Computed values

When Pd3SnH in Pm-3m is calculated with r2SCAN+rVV10, the ΔEf is -0.40 eV/atom.
We ran r2SCAN on TlLaThN₂ in #107 and found that its ΔEf is -1.30 eV/atom.
When CsCu₂Cl₃ in #63 is calculated with r2SCAN, the ΔEf is -1.17 eV/atom.
When Sc₆WO₁₂ in #148 is calculated with HSE06, the ΔEf is -3.41 eV/atom. Experiment gives Sc6WO12 (R-3) a formation enthalpy of -6577.2 kJ/mol.
We ran r2SCAN+rVV10 on beta-strontium dibromide in #225 and found that its ΔEf is -2.40 eV/atom. Experimentally, SrBr2 (P4/n) has a formation enthalpy of -717.6 kJ/mol (298 K).
When Ni₂Pt₆Al in #162 is calculated with PBE, the ΔEf is -0.32 eV/atom.
When YCuTe₂ in #156 is calculated with r2SCAN, the ΔEf is -1.06 eV/atom.
We ran HSE06+D3 on CdAl₂PoTe₃ in #1 and found that its ΔEf is -0.45 eV/atom.
When Hf₃Te₂ in #139 is calculated with r2SCAN+rVV10, the ΔEf is -0.71 eV/atom.
When DyPaO₄ in #123 is calculated with r2SCAN, the ΔEf is -4.04 eV/atom.
When BiB₃O₆ (BIBO) in #148 is calculated with r2SCAN, the ΔEf is -2.26 eV/atom.
We ran r2SCAN on CaNH in Pnma and found that its ΔEf is -0.90 eV/atom.
We ran r2SCAN on Na₃Tb₃ThCl₁₆ in #5 and found that its ΔEf is -2.45 eV/atom.
When Hf₂NiGa₈ in #123 is calculated with r2SCAN, the ΔEf is -0.37 eV/atom.
When Rb₂HfI₆ in #147 is calculated with rev-vdW-DF2, the ΔEf is -1.20 eV/atom.
When NbO₂Br (niobium dioxide bromide) in #57 is calculated with r2SCAN+D4, the ΔEf is -2.38 eV/atom.
When BaCu₂O₂ in #141 is calculated with r2SCAN+rVV10, the ΔEf is -1.52 eV/atom.
When MgGeS₃ in #9 is calculated with r2SCAN, the ΔEf is -0.87 eV/atom.
We ran r2SCAN+rVV10 on LaPtIn in P-62m and found that its ΔEf is -1.09 eV/atom.
When 1T-germanium ditelluride in #164 is calculated with r2SCAN+D4, the ΔEf is 0.09 eV/atom.
We ran r2SCAN on Gd₂Ni in #166 and found that its ΔEf is -0.10 eV/atom.
When La₃RuIn in #221 is calculated with r2SCAN, the ΔEf is -0.42 eV/atom.
When GaGeSe in P-3m1 is calculated with r2SCAN+rVV10, the ΔEf is -0.44 eV/atom.
We ran PBE on LaRu₂B₂ in #70 and found that its ΔEf is -0.51 eV/atom.